Calculations on HfSnS4 (P-3m1) (-1.2% biaxial strain in the (0001) plane) with PBE+D3(BJ) yield a calculated band gap of 0.91 eV.
With GGA-PBEsol, we obtain for LuYO3 (P3m1) (under uniaxial strain of +1% in the [11-20] direction) (remark: doubtful) a longest distance from Lu to its first shell of neighbours of 2.213 Å.
With r²SCAN, we obtain for B2 YZn (Pm-3m) a density of states within about 0.2 eV of the Fermi level of 0.899 states/eV per atom and a mean Fermi velocity of 3.883 10⁵ m/s.
With HSE06@PBE, we obtain for Hg2Al3InSe8 (C2) a calculated band gap of 2.14 eV.
With r²SCAN, we obtain for Sc4O3S3 (P2/m) (at 12 gigapascals) a lattice constant a of 6.010 Å, a lattice constant b of 3.276 Å, a lattice constant c of 7.350 Å, a density of 3.782 g/cm³, a mean distance to the nearest neighbour of 2.202 Å and a shortest distance from O to its first shell of neighbours of 2.059 Å.
Calculations on Pt10In2CTe (Pmmm) with SevenNet-l3i5 (machine-learned potential) yield a volume of 16.8 Å³/atom.
Calculations on ordered Hf0.5Ti0.5TaO4 (Cmm2) with PET-OMat-S (machine-learned potential) yield a bulk modulus of 207 GPa.
With GGA-PBE, we obtain for TiVZn6 (P4/mmm) (+1% uniaxial strain along [110]) a mean transverse strain of -0.286 %.
With SevenNet-0 (machine-learned potential), we obtain for CaNi5 (P6/mmm) a formation energy of -0.12 eV/atom.
Calculations on Ge3Sn (P3m1) with WC yield a calculated band gap of 0.00 eV.
With GGA-PBE, we obtain for GaBAsSb (R3m) an elastic constant C13 of 27.79 GPa, an elastic constant C33 of 175.5 GPa, an elastic constant C44 of 46.90 GPa, a Poisson's ratio (Hill average) of 0.201, a Vickers hardness (empirical estimate) of 8.358 GPa and a longitudinal speed of sound in a polycrystal of 5.205 km/s.
Calculations on Li2FeP2S6 (P312) (+1.5% equibiaxial strain in (0001)) with MACE-MPA-0 (machine-learned potential) yield an energy relative to the unstrained cell of 2.696 meV/atom and a mean in-plane stress, positive in tension of 1.458 GPa.
With r²SCAN, we obtain for NiPd (R-3m) a volume of 13.1 Å³/atom.
With r²SCAN, we obtain for ordered Mg0.25Cd0.5Zn0.25Se (Amm2) a calculated band gap of 1.56 eV.
With SevenNet-l3i5 (machine-learned potential), we obtain for Sr2H2ClBr (P4mm) (+6.75% shear strain between [110] and [001]) (remark: without LO-TO splitting) a highest zone-center phonon of 1069 cm-1.
With MACE-MPA-0 (machine-learned potential), we obtain for CaMgPt6O8 (Pm-3) a lowest optical phonon at the zone centre (negative if imaginary) of 17.94 cm⁻¹.